DFT results

- CsKNaSb (P-3m1, #164): DFT (r2SCAN) lowest optical phonon at the zone centre (negative if imaginary) 35.83 cm⁻¹